Crystal; Symmetry; Method; Remark; Result
Ca₅Ag₅Zn₂; C2/m, no. 12; r²SCAN; -; "intensity reflection coefficient at 450 nm 67 %; intensity reflection coefficient at 550 nm 71 %; intensity reflection coefficient at 633 nm 74 %; intensity reflection coefficient at 650 nm 73 %"
Cs2Li2HfSe4; C222; HSE; -; "computed minimum direct band gap 3.74 eV; computed E_g^SOC 3.39 eV; computed direct gap E_g,dir with spin-orbit coupling included 3.72 eV"
Hg2PBrCl; C2/m; r2SCAN+rVV10 shifted to the HSE06 gap; -; "refractive index in the long-wavelength limit 2.57; electronic contribution to the dielectric constant 6.59; real part of the complex refractive index at 589 nm 2.78; static electronic birefringence 0.090; refractive-index anisotropy at 589 nm 0.131; photon energy at which the direct absorption coefficient reaches 1 μm⁻¹ 2.94 eV"
ZrNiSb; P6̄m2, no. 187; r²SCAN; -; "average atomic basin volume of zirconium from Bader analysis 15.4 Å^3; average atomic basin volume of nickel from Bader analysis 16.2 Å^3; average atomic basin volume of antimony from Bader analysis 24.2 Å^3"
FrCeAuSe3; Cmcm; r2SCAN+rVV10; -; "energy above hull (E_hull) 0.0 meV/atom; density 7.20 g/cc; formation energy with SOC -1.398 eV atom⁻¹"
Lu₂Te₅O₁₃; P1̄, no. 2; r2SCAN+rVV10; -; computed direct gap E_g,dir with spin-orbit coupling included 3.44 eV
Tl2PbRh2O6; C2/m; r²SCAN; -; band gap E_g neglecting spin-orbit coupling (r2SCAN) 0.78 eV
Zr₄AlC₂Se; P6̄m2, no. 187; r²SCAN; -; "imaginary part of the dielectric constant due to interband transitions at 0.5 eV 42; imaginary part of the dielectric constant due to interband transitions at 0.75 eV 34; imaginary part of the dielectric constant due to interband transitions at 1 eV 28; imaginary part of the dielectric constant due to interband transitions at 1.25 eV 22; imaginary part of the dielectric constant due to interband transitions at 1.5 eV 22; imaginary part of the dielectric constant due to interband transitions at 2 eV 14"
Sc₃TeSe₂; Immm, no. 71; r²SCAN; -; mean atomic volume 22 Å3/atom
Y3ScPd12; P4/mmm; r²SCAN; -; "average atomic basin volume of yttrium from Bader analysis 13.2 Å^3; average atomic basin volume of scandium from Bader analysis 10.0 Å^3; average atomic basin volume of palladium from Bader analysis 18.3 Å^3"
Ba₂Si₅N₈; Pmn2₁, no. 31; r²SCAN; -; "number of electrons in occupied 5p states per Ba atom 5.9; occupied Ba 5p band center relative to the valence band maximum -11.67 eV; number of electrons in occupied 3p states per Si atom 1.2; occupied Si 3p band center relative to the valence band maximum -5.05 eV; number of electrons in occupied 2p states per N atom 4.6; occupied N 2p band center relative to the valence band maximum -3.29 eV"
LaGa2Al2; I4/mmm; r²SCAN; -; "free-carrier plasma energy without interband screening 5.24 eV; lowest of the three principal unscreened plasma energies 4.79 eV; lowest plasmon frequency 13.70 eV; Q_LSP (−ε′/ε″) at 633 nm 0.20; fraction of incident sunlight absorbed by an opaque specimen 37 %; visible light transmittance of a 10 nm film 19 %"
EuMnSbF; P4/nmm, no. 129; r²SCAN; -; "mean atoms-in-molecules (AIM) charge on Eu 1.58 e; mean atoms-in-molecules (AIM) charge on Mn 0.62 e; mean atoms-in-molecules (AIM) charge on Sb -1.34 e; mean atoms-in-molecules (AIM) charge on F -0.86 e"
La₈P₃S₅; R3̄m, no. 166; r2SCAN+rVV10; -; "principal component of the electric field gradient at the phosphorus site -0.40 ×10²¹ V/m²; P-site field-gradient asymmetry parameter 0.63"
Ca(N₃)₂·2H₂O; P2₁/c, no. 14; r2SCAN+rVV10; -; "mean atoms-in-molecules (AIM) charge on Ca 1.66 e; mean atoms-in-molecules (AIM) charge on O -1.29 e; mean atoms-in-molecules (AIM) charge on N -0.26 e; mean atoms-in-molecules (AIM) charge on H 0.62 e"
PrYNBr₃; C2/m, no. 12; HSE; 4f levels left out; computed band gap 2.8 eV